First-principles data

Calculations on gaseous Zn(OH)(Me-amd) (name: (N,N'-dimethylacetamidinato)(hydroxo)zinc) with ωB97M-V//ωB97X-D3(BJ) (remark: not checked against measurements; the ion is at best metastable; a dipole-bound anion wouldn't show in this basis) yield an EA (adiabatic) of -0.28 eV.

Calculations on gaseous CF3CFC(O)CF(CF3)2 with ωB97M-V//ωB97X-D3(BJ) (remark: not checked against measurements) yield an EA (adiabatic) of 3.37 eV.